1. clean TiN (100) facet, reaction Mo(MeCp)(CO)2(NO) → O* + C8H7MoNO2* (Mo(MeCp)(CO)2(NO) = dicarbonyl(methylcyclopentadienyl)(nitrosyl)molybdenum) at a full inhibitor layer of butanethiol (bound by BuSH → C4H9S* + ½ H2; 5.6 per nm²), cell footprint 1.78 nm², gas pressure set to 10 Pa: transition-state theory on optB88-vdW//r²SCAN+rVV10 (remark: not checked against measurements; a structure isn't fully relaxed; from a constrained structure, not a true saddle; the final products' energy is unknown; the inhibitors move aside, over an unknown barrier; the reference layer relaxed to a lower form; the top may be a constrained point on the way into the layer; with estimated vibrations) log10 of net reaction events per site per second at 150 °C, disregarding competing reactions -69.0, log10 of net reaction events per site per second at 250 °C, disregarding competing reactions -56.5, log10 of net reaction events per site per second at 350 °C, disregarding competing reactions -48.0
2. bare Ru(0001) surface, reaction Ru(EtCp)2 → C14H17Ru* + H* (by C-H scission; Ru(EtCp)2 = bis(ethylcyclopentadienyl)ruthenium) at a full inhibitor layer of chlorotrimethylsilane (bound by SiMe3Cl → SiC3H8Cl* + ½ H2; 1.9 per nm²), cell footprint 1.57 nm², gas pressure set to 10 Pa: transition-state theory on r²SCAN+rVV10 (remark: not checked against measurements; an unconfirmed saddle; assumes that the H is carried off; other bonds change too; the inhibitors move aside, over an unknown barrier; with estimated vibrations) log10 of net reaction events per site per second at 150 °C, disregarding competing reactions 4.2, log10 of net reaction events per site per second at 250 °C, disregarding competing reactions 4.1, log10 of net reaction events per site per second at 350 °C, disregarding competing reactions 4.1
3. methylated amorphous SiO2 with 2.8 Si-CH3/nm² and 1.4 OH/nm² (model of SiOCH), reaction C6H15Si* + H2 → C6H16Si + H* at a full inhibitor layer of butyl(dimethylamino)dimethylsilane (bound by SiMe2(nBu)(NMe2) + H* → SiC6H15* + C2H7N; 0.7 per nm²), cell footprint 1.45 nm², gas pressure set to 10 Pa: transition-state theory on r²SCAN+rVV10 (remark: this method missed its lab check on layers' densities and losses; one patch of a glass that a learned potential made; the slab may have a lower form) log10 of net reaction events per site per second at 150 °C, disregarding competing reactions -28.4, log10 of net reaction events per site per second at 250 °C, disregarding competing reactions -22.5, log10 of net reaction events per site per second at 350 °C, disregarding competing reactions -18.5, log10 of net reaction events per site per second at 450 °C, disregarding competing reactions -15.6
4. bare W(110), reaction Hf(NMe2)4 → Hf(NMe2)3* + NMe2* (Hf(NMe2)4 = tetrakis(dimethylamido)hafnium) at a full inhibitor layer of pyrrole (bound by pyrrole → C4H4N* + ½ H2; 4.7 per nm²), less one molecule per cell,, 1.48 nm² cell, gas at 10 Pa: transition-state theory on r²SCAN+rVV10 (remark: not checked against measurements; the product can fall back, so it assumes a further step that takes 1 s; with estimated vibrations) log10 of net reaction events per site per second at 150 °C, disregarding competing reactions -19.5, log10 of net reaction events per site per second at 250 °C, disregarding competing reactions -19.6, log10 of net reaction events per site per second at 350 °C, disregarding competing reactions -19.6
5. amorphous Si3N4 film surface with NH2 and NH site densities of 4.3 and 4.3 nm⁻², respectively, reaction N-H* + WOCl4 → N-WCl4(OH)*, cell footprint 1.16 nm², gas pressure set to 10 Pa: transition-state theory on HSE06-D3(BJ)//r²SCAN+rVV10 (remark: r2SCAN+rVV10 missed its lab check on sticking probabilities; includes a surface proton's move; its edge-sharing tetrahedra may be unusually reactive; one patch of a glass that a learned potential made; other bonds change too; the product can fall back, so it assumes a further step that takes 1 s; the slab has a lower form) log10 of net reaction events per site per second at 150 °C, disregarding competing reactions -4.3, log10 of net reaction events per site per second at 250 °C, disregarding competing reactions -3.4, log10 of net reaction events per site per second at 350 °C, disregarding competing reactions -2.8, log10 of net reaction events per site per second at 450 °C, disregarding competing reactions -2.5
6. non-crystalline HfO2 with 6.7 surface OH groups per square nanometer, reaction O-H* + Hf(NMe2)4 → O-Hf(NMe2)3* + HNMe2 (Hf(NMe2)4 = tetrakis(dimethylamido)hafnium) at a full inhibitor layer of trichloro(propyl)silane (bound by Si(nPr)Cl3 + H* → SiC3H7Cl2* + HCl; 2.5 per nm²), less one molecule per cell,, cell footprint 1.19 nm², gas pressure set to 10 Pa: transition-state theory on rev-vdW-DF2//r²SCAN+rVV10 (remark: not checked against measurements; a surface atom is drawn up, over an unknown barrier; from a constrained structure, not a true saddle; one patch of a glass that a learned potential made; the top may be a constrained point on the way into the layer; with estimated vibrations) log10 of net reaction events per site per second at 150 °C, disregarding competing reactions -9.7, log10 of net reaction events per site per second at 250 °C, disregarding competing reactions -8.9, log10 of net reaction events per site per second at 350 °C, disregarding competing reactions -8.3
7. non-crystalline Al2O3 with 7.2 surface OH groups per square nanometer, reaction [C5H7O2]* + Mo(PhEt)2 → [C5H7O2]Mo(PhEt)* + PhEt (Mo(PhEt)2 = bis(ethylbenzene)molybdenum) at a full inhibitor layer of acetylacetone (enol) (bound by Hacac + OH* → C5H7O2* + H2O; 3.6 per nm²), cell footprint 1.11 nm², gas pressure set to 10 Pa: transition-state theory on HSE06-D3(BJ)//r²SCAN+rVV10 (remark: not checked against measurements; crowded by its periodic images; from a constrained structure, not a true saddle; one patch of a glass that a learned potential made; the slab has a lower form; the top may be a constrained point on the way into the layer; the true top may be higher; with estimated vibrations) log10 of net reaction events per site per second at 150 °C, disregarding competing reactions -25.7, log10 of net reaction events per site per second at 250 °C, disregarding competing reactions -21.2, log10 of net reaction events per site per second at 350 °C, disregarding competing reactions -18.2